## Cd4Hg2S5Se (space group No. 156), Hg-site Bi (next to 1 S and 3 Se), 1 out of 6
LDA results
remark: doubtful
ΔE_sub: 1.2 eV

## Cs2CaCd2Te4 (cesium calcium cadmium telluride) (space group No. 2), Cs-site Ba, 1 out of 8
HSE06 results
ΔE_sub: 0.3 eV

## Mg4IrPtAl2 intermetallic (space group No. 187), Pt-site Zn, 1 out of 4
HSE06 results
ΔE_sub: 2.4 eV

## CdAs2 (cadmium arsenide) (space group No. 98), Cd-site Bi, 1 out of 8
AM05 results
remark: doubtful: it includes the strain energy of another functional's geometry
ΔE_sub: 1.3 eV

## BeZn3O4 (beryllium zinc oxide) (space group No. 31), Zn-site Ga (site 2 of 2), 1 out of 12
GAM results
remark: doubtful: it includes the strain energy of another functional's geometry
ΔE_sub: 0.2 eV

## Ta2Pt2Se5Te3 (space group No. 156), Se-site P (site 5 of 5), 1 out of 20
HSE06+D3(BJ) results
ΔE_sub: 0.4 eV

## cubic BaF2 (space group Fm-3m), Cs substituting for Ba, 1 in 8
r2SCAN results
ΔE_sub: 7.4 eV

## La3GaO6 (lanthanum gallium oxide) (space group No. 36), O-site S (site 1 of 4), 1 out of 24
r2SCAN-L results
remark: doubtful: it includes the strain energy of another functional's geometry
ΔE_sub: 2.7 eV

## SrZn2P2 (space group P-3m1), Cu substituting for Zn, 1 in 12
r2SCAN results
ΔE_sub: 0.9 eV

## Heusler TaCo2Al, Al-site Mn, 1 out of 8
r2SCAN+rVV10 results
ΔE_sub: 0.8 eV

## MnCoPd3Ni3 intermetallic (space group No. 99), Ni-site Zn (next to 2 Co, 2 Mn, 6 Ni and 2 Pd), 1 out of 12
LDA results
remark: doubtful: it includes the strain energy of another functional's geometry
ΔE_sub: -0.5 eV

## In3GaS4 (indium gallium sulfide) (space group No. 6), S-site Te (site 4 of 4), 1 out of 16
PBEsol results
remark: doubtful: it relaxed to a cell whose proportions differ from the given one's by over 8%
ΔE_sub: 1.0 eV

## Ba2HfNbO6 (barium hafnium niobium oxide) (space group No. 139), O-site Se, 1 out of 18
vdW-DF-C09 results
remark: doubtful: it includes the strain energy of another functional's geometry
ΔE_sub: 6.0 eV

## Na2LiAu3 (space group P63/mmc), Mg substituting for Na, 1 in 12
PBEsol results
ΔE_sub: -0.1 eV

## Ge7C (space group No. 6), Ge-site Ga (site 3 of 7), 1 out of 28
LDA results
remark: doubtful: it includes the strain energy of another functional's geometry
ΔE_sub: -0.1 eV

## SrCuTaS4 (strontium copper tantalum sulfide) (space group No. 11), Cu-site Mg, 1 out of 4
HSE06 results
ΔE_sub: -0.2 eV